RPBE predicts that diffusion of cadmium atoms along the Σ9 coincidence-site-lattice symmetric tilt boundary (221)[1$\bar{1}$0] in fcc copper (remark: the same calculation in r2SCAN missed its lab check) has a segregation energy from its most stable site in bulk Cu (negative if bound) of -0.38 eV.